DFT results

r2SCAN predicts that Ir2TaSi (Cmcm) has an average Bader charge of Ir of -1.36 e, an average Bader charge of Ta of 1.65 e and an average Bader charge of Si of 1.07 e.

r2SCAN gives AgV3O8 (C2/m) an average Bader charge of Ag of 0.87 e, an average Bader charge of V of 2.32 e and an average Bader charge of O of -0.98 e.

r2SCAN gives Sc7Zr5 (Cm) an average Bader charge of Sc of 0.86 e and an average Bader charge of Zr of -1.15 e.

r2SCAN gives HfPtAl (P-62c) an average Bader charge of Hf of 1.77 e, an average Bader charge of Pt of -3.37 e and an average Bader charge of Al of 1.60 e.

r2SCAN gives Mo2MnB2 (P4/mbm) an average Bader charge of Mo of 0.69 e, an average Bader charge of Mn of 0.46 e and an average Bader charge of B of -0.92 e.

r²SCAN+rVV10 gives vacancy-ordered double perovskite Rb2TeCl6 an average Bader charge of Rb of 0.89 e, an average Bader charge of Te of 1.82 e and an average Bader charge of Cl of -0.60 e.

r2SCAN predicts that SmNiB4 (I4/mmm) has an average Bader charge of Sm of 1.73 e, an average Bader charge of Ni of -0.09 e and an average Bader charge of B of -0.41 e.

r2SCAN gives Ti3Cu (P4/mmm) an average Bader charge of Ti of 0.40 e and an average Bader charge of Cu of -1.19 e.

r2SCAN gives Ca2AgZn2P3 (P63/mmc) an average Bader charge of Ca of 1.45 e, an average Bader charge of Ag of -0.27 e, an average Bader charge of Zn of 0.63 e and an average Bader charge of P of -1.30 e.

r²SCAN+rVV10 predicts that Tl2SmErSe4 (P2/m) has an average Bader charge of Tl of 0.57 e, an average Bader charge of Sm of 1.85 e, an average Bader charge of Er of 1.89 e and an average Bader charge of Se of -1.22 e.

r2SCAN predicts that FeRh2Ir5 (I4/mmm) has an average Bader charge of Fe of 0.90 e, an average Bader charge of Rh of 0.10 e and an average Bader charge of Ir of -0.22 e.

r2SCAN predicts that Pd8AgSb2 (Immm) has an average Bader charge of Pd of -0.18 e, an average Bader charge of Ag of 0.10 e and an average Bader charge of Sb of 0.68 e.